Calculated properties

Compound & Symmetry & Theory & Volume per atom [A^3/atom] \\
\hline
AsBaFTe$_{2}$ & C2/m, no. 12 & HSE06+D3(BJ) & 27.5 \\